Formula; Symmetry; System; Method; Remark; Activation energy for diffusion with a frozen-in vacancy concentration [eV]
Nb2N; P-31m; Ag migration by the vacancy mechanism, on Nb's site, paired with a vacancy of Nb; r²SCAN; this method missed its lab check; 3.04